compound & symmetry & system & method & remark & result \\
\hline
Zr2CO (110) surface & P4/mmm, No. 123 & t_film = 4.6 Å & PBEsol & - & electronic DOS in a window of about ±0.2 eV centered on the Fermi energy 0.472 states/eV per atom \\
Li2Ga & - & (010) film, about 9 Å thick, with Zn for the outermost Li & PBEsol & - & electronic DOS in a window of about ±0.2 eV centered on the Fermi energy 0.427 states/eV per atom \\
AlCu & - & film, in (11-20) orientation,, roughly 10 angstroms thick & PBE & - & electronic DOS in a window of about ±0.2 eV centered on the Fermi energy 0.287 states/eV per atom \\
TaIrSi (010) surface & Pnma, No. 62 & t_film = 3.8 Å & PBEsol & - & electronic DOS in a window of about ±0.2 eV centered on the Fermi energy 0.797 states/eV per atom \\
InBNAs & R3m & (11-20) surface, 5.2 Å film & PBEsol & - & electronic DOS in a window of about ±0.2 eV centered on the Fermi energy 0.126 states/eV per atom \\
ZrTiS2Se2 & Pm, No. 6 & - & PBE & doubtful & electronic DOS in a window of about ±0.2 eV centered on the Fermi energy 0.137 states/eV per atom \\
Mg4AlSb & R-3m & (11-20) surface, 9.4 Å film & PBEsol+D3(BJ) & doubtful & electronic DOS in a window of about ±0.2 eV centered on the Fermi energy 0.142 states/eV per atom \\
fcc aluminum (110) surface & - & t_film = 8.5 Å & PBE & - & electronic DOS in a window of about ±0.2 eV centered on the Fermi energy 0.538 states/eV per atom \\
rock-salt erbium phosphide (001) surface & - & t_film = 5.6 Å & r2SCAN & not the ground state & electronic DOS in a window of about ±0.2 eV centered on the Fermi energy 2.045 states/eV per atom; spin polarisation in the vicinity of the Fermi level -97.48 %; maximum site-projected spin moment 2.880 μB \\
CoNi (10-10) surface & R-3m, No. 166 & t_film = 4.2 Å & optB88-vdW & - & electronic DOS in a window of about ±0.2 eV centered on the Fermi energy 1.461 states/eV per atom; spin polarisation in the vicinity of the Fermi level -79.60 %; maximum site-projected spin moment 1.864 μB \\
CoNi2Si6 (10-10) surface & P-3m1, No. 164 & t_film = 9.9 Å & LDA & doubtful & electronic DOS in a window of about ±0.2 eV centered on the Fermi energy 0.341 states/eV per atom \\
CoNiSi4 & P4/mmm, No. 123 & - & PBE & - & electronic DOS in a window of about ±0.2 eV centered on the Fermi energy 0.185 states/eV per atom \\